Formula & Symmetry & System & Method & Remark & Surface formation energy [J/m^2] \\
\hline
(001) B1 ScSb surface & - & 5.9 Å slab & RPBE & doubtful: it includes the strain energy of another functional's geometry & 0.38 \\
(112̄0) Mo₃CrN₄ surface & P6̄m2, No. 187 & 7.0 Å slab & r2SCAN & doubtful & 2.47 \\
Al2PAs & Cm & (010) surface, 4.0 Å film & PBE & - & 0.63 \\
(001) TiMoAl₄ surface & C2/m, No. 12 & 12.1 Å slab & PBEsol & - & 1.85 \\
(101̄0) CuBi surface & P6₃/mmc, No. 194 & 3.8 Å slab & PBE+D3(BJ) & doubtful: it includes the strain energy of another functional's geometry & 0.83 \\
(101) Cs₂SnBr₂I₄ surface & I4/mmm, No. 139 & 13.6 Å slab & PET-OMat-S (machine-learned potential) & - & 0.02 \\
Al2Ti & Fm-3m & (111) surface, 14.2 Å film & MACE-MPA-0 (machine-learned potential) & doubtful: the cells may differ in a second way, such as a distortion that only some of them made, so their differences needn't come from the stated change & 0.18 \\
(010) CuInSeS surface & Cc, No. 9 & 8.0 Å slab & r2SCAN & - & 0.45 \\
(100) Pb₄Se₃Te surface & C2/m, No. 12 & 7.1 Å slab & PET-OMat-S (machine-learned potential) & - & 0.53 \\
(101̄0) LiC₆ surface & P6/mmm, No. 191 & 11.2 Å slab & SevenNet-l3i5 (machine-learned potential) & - & 2.80 \\
(010) AlB₂P₂As surface & Imm2, No. 44 & 3.4 Å slab & PBEsol & - & 0.79 \\
CuGaSSe & P3m1 & (11-20) surface, 7.9 Å film & PET-OMAD-S (machine-learned potential) & - & 0.18 \\
(110) cubic K₂SiF₆ surface & - & 8.6 Å slab & PBE & doubtful: it includes the strain energy of another functional's geometry & 0.17 \\
ε-Ti2N & P42/mnm & (100) surface, 9.9 Å film & PET-OMat-S (machine-learned potential) & - & 2.52 \\
(010) monoclinic Ga₂S₃ surface & - & 6.6 Å slab & PBE & - & 0.35 \\
Ca3GaAl2Sb & Imm2 & (100) surface, 8.6 Å film & PBE & - & 0.71 \\